First-principles data

According to optB88-vdW//rev-vdW-DF2, BH3 on F-precovered Mo(321) (10.8 F/nm²) (1.11 nm² cell) (remark: the same calculation in rev-vdW-DF2 missed its lab check on clean surfaces; the layer rearranges into a higher form than its reference, and a lower one may exist) has a binding energy to the surface (negative if bound) of -1.48 eV and a ΔΔE_ads vs. clean surface (positive = weaker binding) of 1.16 eV.
At the rev-vdW-DF2 level, Al(CH3)ClI adsorbed on Al/Cu-terminated θ-CuAl2(101) (remark: this method missed its lab check) shows a binding energy to the surface (negative if bound) of -1.58 eV and an E_form (ref. Al(s), CH4(g), HCl(g), HI(g), H2(g)) of -2.99 eV.